DFT results

Compound & Space group & Functional & Remark & Energy of formation [eV/atom] & observed \\
\hline
B2 FeCo & - & GGA-PBE & - & -0.1 & - \\
SnCuO2 & P4mm & PBE+D2 & doubtful: it includes the strain energy of another functional's geometry & -0.9 & - \\
WC-type tungsten mononitride & - & MACE-MPA-0 (machine-learned potential) & - & -0.3 & formation enthalpy = -24.5 kJ/mol (δ, WC-type, 298 K) \\
In2CS & R3m & MACE-MPA-0 (machine-learned potential) & - & 0.3 & - \\